{"formula": "CoPdNi4", "sg": "P3m1, no. 156", "case": "under uniaxial strain of +2.4% in the [11-20] direction", "xc": "PBEsol", "softest optical mode frequency at q = 0 (negative if unstable) [1/cm]": 66.96}
{"formula": "Co3N", "sg": "P-6m2, no. 187", "xc": "PBEsol", "softest optical mode frequency at q = 0 (negative if unstable) [1/cm]": 138.4}